Pb<sub>3</sub>S<sub>2</sub>Se<sub>2</sub>Sn [Cmmm, No. 65] / LDA / formation energy -0.5 eV/atom
Zr3Ta2Al [Cmmm] / MS-PBEl / formation energy 0.0 eV/atom
Ti3Ga [Pm-3n] / HSE06 / formation energy -0.3 eV/atom
CsInS<sub>2</sub> [I-4m2, No. 119] / PET-OMAD-S (machine-learned potential) / formation energy -1.0 eV/atom
Cu<sub>2</sub>LaLuO<sub>2</sub>Se<sub>2</sub> [P4mm, No. 99] / SevenNet-0 (machine-learned potential) / formation energy -2.0 eV/atom
CaCl<sub>6</sub>MgTl<sub>2</sub> [R-3, No. 148] / PBEsol / formation energy -1.7 eV/atom
GeSi<sub>2</sub> [I4<sub>1</sub>/amd, No. 141] / LDA / formation energy 0.0 eV/atom
Ti3GeTe8 [P2] / MACE-MPA-0 (machine-learned potential) / formation energy -0.5 eV/atom